Formula; Space group; Theory; Result
V6FeCo; Pm-3; DFT (r2SCAN); "average V Bader charge 0.51 e; average Fe Bader charge -1.47 e; average Co Bader charge -1.61 e"
La8RuAg2; C2/m; DFT (r2SCAN); "average La Bader charge 0.67 e; average Ru Bader charge -2.00 e; average Ag Bader charge -1.67 e"
TiPd4Au2; C2/m; DFT (r2SCAN); "average Ti Bader charge 1.61 e; average Pd Bader charge -0.27 e; average Au Bader charge -0.26 e"
Sc5NbCo6; Immm; DFT (r2SCAN); "average Sc Bader charge 1.44 e; average Nb Bader charge 0.82 e; average Co Bader charge -1.34 e"
La10Sn3Te3; P-62m; DFT (r2SCAN); "average La Bader charge 1.03 e; average Sn Bader charge -1.90 e; average Te Bader charge -1.51 e"
C12H20Cl2PdS2; P-1; r2SCAN+rVV10; "average Pd Bader charge 0.52 e; average C Bader charge -0.02 e; average H Bader charge 0.04 e; average S Bader charge 0.04 e; average Cl Bader charge -0.56 e"
RbPaPuO6; Imma; DFT (r2SCAN); "average Rb Bader charge 0.93 e; average Pa Bader charge 3.00 e; average Pu Bader charge 2.71 e; average O Bader charge -1.11 e"
Y3Cu2In4; C2/m; DFT (r2SCAN); "average Y Bader charge 1.60 e; average Cu Bader charge -0.77 e; average In Bader charge -0.81 e"
Ca2InAl; Amm2; DFT (r2SCAN); "average Ca Bader charge 1.32 e; average In Bader charge -1.63 e; average Al Bader charge -1.02 e"
RaAl2Br8; P2/c; r2SCAN+rVV10; "average Ra Bader charge 1.63 e; average Al Bader charge 2.36 e; average Br Bader charge -0.79 e"
La2Pt6ZnB; R-3m; DFT (r2SCAN); "average La Bader charge 1.69 e; average Pt Bader charge -0.69 e; average Zn Bader charge 0.41 e; average B Bader charge 0.35 e"
Pd13S2; P-1; DFT (r2SCAN); "average Pd Bader charge 0.02 e; average S Bader charge -0.16 e"